Computed values

4H-SiC, Fe-on-C substitution, 4H structure, C(k) site, net charge +2, spin 2S = 2, Fe off-center after relaxation, free-carrier scattering omitted, 1E20 defects/cc, isotropic average | PBEsol (partly with r2SCAN force constants) + T-matrix and Boltzmann transport (remark: the same calculation in r2SCAN missed its lab check on dopants that give free carriers; the defect's scattering is probably a little low; leaves out scattering by the defect's spin or reorientation; may not be converged in the phonon mesh; from a small supercell, whose images affect the defect strongly; rough, as it relaxed to another structure than r2SCAN's; that move may be an artifact of one k-point; sensitive to a small gap between the defect's levels) | κ_L at 200 K 179 W m-1 K-1 | κ_L at 400 K 90.0 W m-1 K-1 | κ_L at 600 K 65.8 W m-1 K-1
α-Al2O3 in R-3c, H-on-O substitution, +1 charge state, 1 × 10²⁰ defects per cm³, excluding scattering by free carriers, isotropic average | HSE06 (partly with r2SCAN force constants) + T-matrix and Boltzmann transport (remark: the same calculation in r2SCAN missed its lab check on dopants that give free carriers; the defect's scattering is probably a little low) | κ_L at 200 K 62.2 W m-1 K-1 | κ_L at 400 K 24.1 W m-1 K-1 | κ_L at 600 K 15.6 W m-1 K-1
C in Fd-3m, substitutional La, -1 charge state, 1 × 10²⁰ defects per cm³, excluding phonon scattering by free carriers | HSE06 (partly with r2SCAN force constants) + T-matrix and Boltzmann transport (remark: the same calculation in r2SCAN missed its lab check on dopants that give free carriers; from a small supercell, whose images affect the defect strongly) | κ_L at 200 K 498 W m-1 K-1 | κ_L at 400 K 401 W m-1 K-1 | κ_L at 600 K 374 W m-1 K-1
wurtzite AlN in P63mc, interstitial O, neutral, 1e20 defects/cm³, averaged over directions | r2SCAN + T-matrix and Boltzmann transport (remark: this method missed its lab check) | κ_L at 200 K 302 W m-1 K-1 | κ_L at 400 K 143 W m-1 K-1 | κ_L at 600 K 96.6 W m-1 K-1
GaInZnO4 in R3m, Si-on-In substitution, ordered host, defect charge +1, defect density 1E20/cm³, carrier scattering of phonons omitted, direction-averaged | HSE06 (partly with r2SCAN force constants) + T-matrix and Boltzmann transport (remark: the same calculation in r2SCAN missed its lab check on dopants that give free carriers; the defect's scattering is probably a little low; the real, disordered material conducts heat much less well) | κ_L at 200 K 37.0 W m-1 K-1 | κ_L at 400 K 16.2 W m-1 K-1 | κ_L at 600 K 10.4 W m-1 K-1
zinc-blende GeSi in F-43m, Hf on Ge's site, ordered model, neutral, Hf relaxed off the site, 1e20 defects/cm³ | r2SCAN + T-matrix and Boltzmann transport (remark: this method missed its lab check; the real, disordered material conducts heat much less well) | κ_L at 200 K 37.5 W m-1 K-1 | κ_L at 400 K 23.8 W m-1 K-1 | κ_L at 600 K 18.8 W m-1 K-1
cubic GaAs, Bi-on-Ga substitution, neutral, defect concentration 1 × 10²⁰ cm⁻³ | PBEsol (partly with r2SCAN force constants) + T-matrix and Boltzmann transport (remark: the same calculation in r2SCAN missed its lab check; from a small supercell, whose images affect the defect strongly) | κ_L at 200 K 22.3 W m-1 K-1 | κ_L at 400 K 13.1 W m-1 K-1 | κ_L at 600 K 9.36 W m-1 K-1
diamond cubic Si in Fd-3m, Cu on Si's site, charge -1, no free-carrier scattering, 1e20 defects/cm³ | HSE06 (partly with r2SCAN force constants) + T-matrix and Boltzmann transport (remark: the same calculation in r2SCAN missed its lab check on dopants that give free carriers; rough, as its electronic state depends on the k-points; the force constants are rough) | κ_L at 200 K 70.0 W m-1 K-1 | κ_L at 400 K 43.9 W m-1 K-1 | κ_L at 600 K 33.1 W m-1 K-1
c-BN, C-on-B substitution, defect charge -1, C in a relaxed off-site position, scattering by free carriers excluded, 1e20 defects per cm³ | r2SCAN + T-matrix and Boltzmann transport (remark: this method missed its lab check on dopants that give free carriers; the defect's scattering is probably a little low) | κ_L at 200 K 918 W m-1 K-1 | κ_L at 400 K 354 W m-1 K-1 | κ_L at 600 K 276 W m-1 K-1
zinc-blende AlAs in F-43m, In on Al's site, neutral, 1e20 defects/cm³ | PBEsol (partly with r2SCAN force constants) + T-matrix and Boltzmann transport (remark: the same calculation in r2SCAN missed its lab check) | κ_L at 200 K 45.9 W m-1 K-1 | κ_L at 400 K 25.7 W m-1 K-1 | κ_L at 600 K 17.7 W m-1 K-1
beta-Ga2O3 in C2/m, N on O's site, threefold (two tetrahedral Ga neighbors) O site, charge +1, N relaxed off the site, no free-carrier scattering, 1e20 defects/cm³, averaged over directions | HSE06 (partly with r2SCAN force constants) + T-matrix and Boltzmann transport (remark: the same calculation in r2SCAN missed its lab check on dopants that give free carriers; the defect's scattering is probably a little low) | κ_L at 200 K 23.5 W m-1 K-1 | κ_L at 400 K 10.9 W m-1 K-1 | κ_L at 600 K 7.21 W m-1 K-1
zinc-blende AlP, Ge-on-Al substitution, +1 charge state, 1 × 10²⁰ defects per cm³, excluding phonon scattering by free carriers | r2SCAN + T-matrix and Boltzmann transport (remark: this method missed its lab check on dopants that give free carriers; the defect's scattering is probably a little low) | κ_L at 200 K 93.7 W m-1 K-1 | κ_L at 400 K 49.6 W m-1 K-1 | κ_L at 600 K 33.8 W m-1 K-1
bixbyite In2O3, Nb-on-In substitution, C2 site of the In sublattice, net charge +2, 1x10^20 defects per cm^3, ignoring scattering by free electrons and holes | r2SCAN + T-matrix and Boltzmann transport (remark: this method missed its lab check on dopants that give free carriers; the defect's scattering is probably a little low) | κ_L at 200 K 20.3 W m-1 K-1 | κ_L at 400 K 9.10 W m-1 K-1 | κ_L at 600 K 6.11 W m-1 K-1
diamond-cubic Ge in Fd-3m, interstitial C, charge +1, 1 unpaired electron, no free-carrier scattering, 1e20 defects/cm³ | PBEsol (partly with r2SCAN force constants) + T-matrix and Boltzmann transport (remark: the same calculation in r2SCAN missed its lab check on dopants that give free carriers; leaves out scattering by the defect's spin or reorientation; rough, as its electronic state depends on the k-points; the host's gap nearly or wholly closes in this functional; the force constants are rough; sensitive to a small gap between the defect's levels) | κ_L at 200 K 37.6 W m-1 K-1 | κ_L at 400 K 21.7 W m-1 K-1 | κ_L at 600 K 15.2 W m-1 K-1